Q: What does r2SCAN meta-GGA give for a complex of In substituting for Ga and Sc substituting for Ga in α-GaN (charge 0, atom: In with 4 N at 2.10 to 2.11 Å, part of the defect)?
A: The Bader charge of In (ground state) is 1.53 e.

Task: estimate the r2SCAN meta-GGA result for a complex of Ga substituting for In and Si substituting for In in bixbyite In2O3 (charge state +1, at the In site coordinated by 6 O at 2.13–2.23 Å).
Answer: Bader charge of In (one atom 2.9 Å from the defect's centre) 1.93 e, Bader charge of O (one atom 2.9 Å from the defect's centre) -1.28 e, Bader charge of O (one atom 3.3 Å from the defect's centre) -1.49 e, Bader charge of O (mean over 2 atoms 3.5 Å from the defect's centre) -1.29 e, Bader charge of O (one atom 3.9 Å from the defect's centre) -1.27 e and Bader charge of In (one atom 3.9 Å from the defect's centre) 1.94 e

Task: estimate the r2SCAN meta-GGA result for In substituting for Ni in Ni2 Si1 (Pnma, No. 62) (most stable of the symmetry-inequivalent sites).
Answer: Bader charge of In 0.63 e, magnetic moment of In 0 μB, relaxation volume 12.5 Å³, shortest In-Ni distance 2.57 Å and shortest In-Si distance 2.59 Å

Task: estimate the r²SCAN on r²SCAN+rVV10 geometries result for an In atom (in CH3In; bonded to C, and to Si and Ge of the surface) of reacted InMe3 (split into CH3In (on Ge and Si), CH3 (on Ge) and CH3 (on Si)) on clean, dimerized Si0.5Ge0.5(100) with p(2x2) dimer buckling (surface coverage 0.82 nm⁻²) (remark: one random arrangement of the alloy; other products may be lower).
Answer: Bader charge of In (ground state) 0.71 e, Bader charge of In (with the core hole, counting its charge) 0.78 e and adsorbate's gain of Bader electrons with the core hole (which overstates the charge transfer) 0.74